formula & symmetry & theory & remark & formation energy [eV/atom] \\
\hline
Ca$_{2}$VInAl$_{2}$S$_{8}$ & P$\bar{4}$2m & DFT-LDA & doubtful: it includes the strain energy of another functional's geometry & -1.28 \\
TaNb3Au8 & Immm & r2SCAN+SOC & doubtful: it includes the strain energy of another functional's geometry & -0.19 \\